Calculated properties

compound  system  method  remark  result
hydroxylated α-cristobalite SiO₂(101) (4.9 OH/nm², single silanols)  etch step (*NH)2(*O)SiF + HF(g) + NH3(g) → (*NH)2SiF2 + *OH + NH3(g) (HF breaking the Si-O back bond, with NH3 as the proton's relay; NH in place of two of the site's O neighbours), 1.63 nm² cell  HSE06-D3(BJ)//r²SCAN+rVV10  r2SCAN+rVV10 missed its lab check on barriers; a higher saddle may lie on the way; a proton is already shared or passed in the adsorbed state; the products lie above the transition state; the saddle covers only a later part of the step  ΔE‡ relative to the adsorbed reactants 1.38 eV
NH₂/NH-terminated β-Si₃N₄(0001) (6.0 NH₂ nm⁻², 6.0 NH nm⁻²)  reaction N-H* + CoCp(CO)2 → N-Co(CO)2* + CpH (first ligand exchange), 1.50 nm² cell  rev-vdW-DF2//r²SCAN+rVV10  r2SCAN+rVV10 missed its lab check on barriers  forward reaction barrier from the adsorbed state 2.05 eV; transition-state energy relative to the separated reactants 1.58 eV; reverse barrier from the adsorbed products 0.36 eV